{"formula": "carborundum (SiC)", "sg": "P6₃mc, no. 186", "case": "Cu replacing Si at an edge-type threading dislocation with an a-type Burgers vector, 4H form, slip vector 1/3⟨11-20⟩ on (1-100), line sense along [0001], best core structure found by energy, defect repeat distance along the line 10.1 Å", "xc": "HSE06 on r2SCAN geometries", "remark": "not checked against measurements", "bulk defect level (-2/-3) above Ev [eV]": 2.74}
{"formula": "Si", "sg": "Fd-3m", "case": "S on Si's site at the perfect screw dislocation, Burgers vector 1/2⟨110⟩, line along ⟨110⟩, core structure: glide set, reconstructed with a double period, one defect per 15.4 Å of line", "xc": "DFT-r2SCAN", "remark": "not checked against measurements", "(+1/0) transition level above the bulk valence band maximum for the defect at the dislocation core [eV]": 0.25, "bulk defect level (+2/+1) above Ev [eV]": 0.23, "bulk defect level (+1/0) above Ev [eV]": 0.58}